Calculated properties

| crystal | case | functional | remark | segregation energy at the most stable site, relative to the most stable site in bulk Mo (negative = bound) [eV] |
|---|---|---|---|---|
| Sn at the Σ3 (112)[1-10] CTB in BCC Mo | 1.37 solute atoms per nm² | RPBE | the same calculation in r2SCAN missed its lab check | -0.25 |